Computed values

[r²SCAN+rVV10] monoclinic Zn3Te2Se [Cc]: slope of Eg versus pressure = 81.4 meV/GPa, calculated hydrostatic deformation potential of the gap (dE_g/dlnV) = -4.61 eV, calculated V(∂Eg^dir/∂V) = -4.61 eV, inverse volume compressibility = 56.7 GPa